[LDA on r²SCAN+rVV10 geometries] orthorhombic (Pca2_1) Hf0.5Zr0.5O2(001) ferroelectric capacitor with Ta-terminated TaN(111) electrodes at zero bias, abrupt-interface monodomain model, ordered alloy 8 cation planes thick, TaN (rock salt) epitaxially strained to the film, P vs. cubic fluorite, added F coverage of 1/2 per outermost cation at the upper interface, P toward the lower interface (remark: not checked against measurements; an electrode reconstructed; an electrode reconstructed in the reference capacitor): shift of the top interface's electron barrier from the stoichiometric interface's = 0.30 eV
[PBEsol on r²SCAN+rVV10 geometries] a shorted capacitor of polar (Pca21) Hf0.5Zr0.5O2 (001) between Ti-ended TiN(111) electrodes, 8 cation planes thick, ordered alloy, rock-salt TiN strained to fit the film, abrupt single-domain model, polarization counted from cubic fluorite, with 1/2 O removed and 1/2 F added for each outermost cation at its top interface, polarized away from the top interface (remark: not checked against measurements; the film became distorted at an interface; the reference film became distorted at an interface): shift of the top interface's electron barrier from the stoichiometric interface's = 0.00 eV
[PBEsol on r²SCAN+rVV10 geometries] shorted Hf0.5Zr0.5O2-based FeCAP (Pca21 phase, (111) orientation) with Rh(111) electrodes, 6 cation planes thick, ordered alloy, fcc Rh strained to fit the film, abrupt single-domain model, polarization counted from cubic fluorite, with 1/2 O added and 1/2 H added for each outermost cation at its top interface, polarized away from the top interface (remark: not checked against measurements): shift of the top interface's electron barrier from the stoichiometric interface's = 0.22 eV
[LDA on r²SCAN+rVV10 geometries] a shorted capacitor of polar (Pca21) HfO2 (111) between Ru(0001) electrodes, 6 cation planes thick, hcp Ru strained to fit the film, abrupt single-domain model, polarization counted from cubic fluorite, with 1/2 O removed and 1/2 F added for each outermost cation at its top interface, polarized toward the top interface (remark: not checked against measurements): shift of the top interface's electron barrier from the stoichiometric interface's = -0.11 eV
[LDA on r²SCAN+rVV10 geometries] short-circuited Mo(110)/Pca2_1-Hf0.5Zr0.5O2(001)/Mo(110) heterostructure, 8 cation planes thick, ordered alloy, bcc Mo strained to fit the film, abrupt single-domain model, polarization counted from cubic fluorite, with W in place of all the outermost cations and 1 O added for each outermost cation at its top interface, polarized toward the top interface (remark: not checked against measurements): shift of the top interface's electron barrier from the stoichiometric interface's = 0.06 eV
[r²SCAN+rVV10] short-circuited Ru(0001)/Pca2_1-ZrO2(111)/Ru(0001) heterostructure, 6 cation planes thick, hcp Ru strained to fit the film, abrupt single-domain model, polarization counted from cubic fluorite, with 1/2 N added for each outermost cation at its top interface, polarized away from the top interface (remark: not checked against measurements): shift of the top interface's electron barrier from the stoichiometric interface's = 0.28 eV
[LDA on r²SCAN+rVV10 geometries] a shorted capacitor of wurtzite AlN (0001) between Pt(111) electrodes, 8 cation planes thick, fcc Pt strained to fit the film, abrupt single-domain model, with 1/3 H added for each outermost cation at its top interface, polarized toward the top interface (remark: not checked against measurements; an electrode reconstructed; an electrode reconstructed in the reference capacitor): shift of the top interface's electron barrier from the stoichiometric interface's = -0.09 eV
[LDA on r²SCAN+rVV10 geometries] SrRuO3/t-PbTiO3 (P4mm)/SrRuO3 (001) junction with SrO-terminated electrodes at zero bias (short circuit), 17 cation planes, terminated by TiO2, cubic perovskite SrRuO3 electrode lattice-matched to the film by strain, abrupt single-domain supercell, the film's outermost cations at the top interface exchanged entirely for Nb, polarized away from that Nb-substituted interface (remark: not checked against measurements; sensitive to the k-mesh; carriers spilled into the film in r2SCAN+rVV10, so barriers and fields reflect a pinned band edge, not the interface; electrons in the film probably pin an interface's barrier; sensitive to spin in the reference capacitor; a band edge is near the Fermi level in r2SCAN+rVV10, so carriers may spill into the film in the reference capacitor): shift of the top interface's electron barrier from the stoichiometric interface's = -0.90 eV